Q: What does r2SCAN meta-GGA give for CuGaAl (No. 129)?
A: The formation enthalpy is -0.16 eV per atom.

Task: estimate the r²SCAN+SOC result for a Hf-on-Sn substitution (Hf_Sn) in Cu2ZnSnS4 (No. 121) (1-in-4 replacement) (remark: doubtful: it includes the strain energy of another functional's geometry).
Answer: energy of substitution -3.00 eV

Task: estimate the HSE12s result for a ScAgSe2(001) slab (No. 19) (13.1 Å thick layer).
Answer: electron affinity χ 4.69 eV

Q: What does PET-OMat-S (machine-learned potential) give for HfRuPtSi2 (No. 119) (remark: without LO-TO splitting)?
A: The highest-frequency Γ mode without LO–TO splitting is 558 cm^-1.

Task: estimate the BEEF-vdW result for a Zn-on-Al substitution (Zn_Al) in Cu7Al (No. 225) (1-in-4 replacement).
Answer: energy of substitution 0.50 eV

Q: What does DFT (PBEsol) give for Ba substituting for Sr in Sr3ScCrO6 (R-3c) (8.33% Ba) (remark: not the ground state)?
A: The calculated maximum gap around the Fermi energy is 1.132 eV and the calculated HOMO-LUMO gap is 1.132 eV.

Task: estimate the r²SCAN+SOC result for HfPd2In (No. 123).
Answer: mean density of states in a window of roughly ±0.2 eV centred on E_F 0.457 states/eV per atom and average electron speed at the Fermi level 4.537 10⁵ m/s

Q: What does MACE-MPA-0 (machine-learned potential) give for Ba2GeO4 (No. 11)?
A: The formation enthalpy is -2.55 eV per atom.

Task: estimate the DFT (PBEsol) result for a Sc2W2C3(110) slab (No. 12) (9.1 Å thick layer).
Answer: WF 2.94 eV

Q: What does r²SCAN+rVV10 give for CaBSi (No. 187) (remark: doubtful: it includes the strain energy of another functional's geometry)?
A: The formation enthalpy is -0.44 eV per atom.

In the lab, Si3N4 (amorphous) shows a refractive index of 2.05.
Task: estimate the G0W0+BSE result for γ-Si3N4 (Fd-3m).
Answer: refractive index at 589 nm including excitonic effects 2.228

Q: What does r²SCAN+SOC give for a freestanding sheet of SnI2O6F2 (No. 4) (1-layer-thick film)?
A: The electron affinity χ is 3.46 eV.

Task: estimate the r2SCAN meta-GGA result for the (100) surface of Sc5PSe4 (I4/m) (17.0 Å film).
Answer: WF 2.88 eV

Q: What does BEEF-vdW give for SnSbTe3 (No. 11)?
A: The mean density of states in a window of roughly ±0.4 eV centred on E_F is 0.496 states/eV per atom.

Q: What does HSE06 hybrid DFT give for a CaHg2(11-20) slab (No. 191) (12.2 Å thick layer)?
A: The WF is 3.87 eV.

Task: estimate the DFT (PBEsol) result for Ti substituting for Hf in CuBiHfS4 (Imma) (1 in 4).
Answer: energy of substitution 0.80 eV